Computed values

Calculations on Al on Ti's site next to F on O's site in rutile TiO2 (P42/mnm) (charge -1, spin 1/2, about C1 symmetry, nucleus: Ti with 6 O at 1.92 to 2.00 Å, 3.57 Å from the atom with the most spin, mean of 2 alike) with PBEsol on HSE06 geometries (remark: hardly checked against measurements for such a metal; much of the isotropic part may be the PAW potential's error; the orbital term is left out, and may be large) yield an isotropic hyperfine parameter a for ⁴⁷Ti of -0.26 MHz.
With DFT-HSE06, we obtain for Hg on Ti's site in tetragonal SrTiO3 (I4/mcm) (charge -1, spin 1/2, about C1 symmetry, nucleus: Ti with 6 O at 1.86 to 2.03 Å, 3.95 Å from the atom with the most spin) (remark: this charge is never the stable one; some of the distortion may be the host's own) an isotropic hyperfine parameter a for ⁴⁷Ti of -8.42 MHz, a ⁴⁷Ti anisotropic hyperfine coupling b (A∥ = a + 2b) of -1.63 MHz, a C_Q(⁴⁷Ti) of -16.9 MHz, a quadrupole asymmetry parameter of 0.08, a ∫(ρ↑ − ρ↓) dV over the atom's Voronoi cell of 0.013 electrons and an integrated s spin density inside the atomic PAW sphere of 0.002 electrons.